{"compound": "monoclinic ordered Cs0.5K0.5Sn", "space_group": "C2/c", "method": "r²SCAN", "energy of formation [eV per atom]": -0.37}
{"compound": "tetragonal Mn2HgSb2", "space_group": "I4/mmm", "method": "r²SCAN", "energy of formation [eV per atom]": -0.01}
{"compound": "rhombohedral VReCl6", "space_group": "R3", "system": "transition: Néel", "method": "r2SCAN linear response, mean field", "mean-field Néel temperature by linear response [K]": 530}
{"compound": "chalcopyrite BeSiAs2", "space_group": "I-42d", "method": "r2SCANh", "net moment [μB per atom]": 0.00}
{"compound": "KCoMn2O6", "space_group": "Cm", "method": "r2SCAN+U", "energy of formation [eV per atom]": -1.81}
{"compound": "SbAsP2Se6", "space_group": "P1", "system": "no spin", "method": "vdW-DF-cx", "volume [Å³ per atom]": 24.7}
{"compound": "monoclinic Co6Ga2Se7S2", "space_group": "Cm", "method": "r²SCAN", "net moment [μB per atom]": 0.00}
{"compound": "monoclinic Li2AuF5", "space_group": "C2/c", "method": "r²SCAN", "net moment [μB per atom]": 0.00}
{"compound": "Eu2ReH7", "space_group": "Fmm2", "method": "r²SCAN", "energy of formation [eV per atom]": -0.52}
{"compound": "orthorhombic Cu2ZnGa2S5", "space_group": "C2221", "system": "without spin polarization", "method": "r²SCAN", "calculated least direct gap [eV]": 1.37}
{"compound": "tetragonal GdHfZr2N4", "space_group": "P4/nmm", "method": "the learned potential PET-OMATPES, at its own relaxed structure and not DFT's", "volume, as a learned potential alone relaxes it [Å³ per atom]": 12.61, "formation energy, as a learned potential alone relaxes it [eV per atom]": -1.871, "energy above rivals, as a learned potential alone relaxes it [meV per atom]": 83}
{"compound": "rhombohedral Tl4NdTe5", "space_group": "R-3m", "method": "r²SCAN", "remark": "4f levels left out", "calculated band gap [eV]": 0.00}
{"compound": "Cr4NiSb5", "space_group": "C2", "method": "r²SCAN", "calculated band gap [eV]": 0.00}
{"compound": "LiMnNiSi", "space_group": "F-43m", "method": "r²SCAN", "density [g/cm³]": 5.31, "energy above competing phases [meV/atom]": 23, "cohesive energy [eV/atom]": 3.92, "states at Fermi level [per eV per atom]": 0.16}
{"compound": "tetragonal FeBe3", "space_group": "I4/mmm", "method": "r²SCAN", "net moment [μB per atom]": 0.00}
{"compound": "monoclinic ordered Zr0.5Ti0.5Te2", "space_group": "P2/m", "method": "r²SCAN", "energy of formation [eV per atom]": -0.93}